compound  functional  remark  work of separation (WoS) [J/m²]
NdMg2(100) on top of osmium diphosphide (101)  r2SCAN+rVV10  this method failed a lab check: work of separation  3.16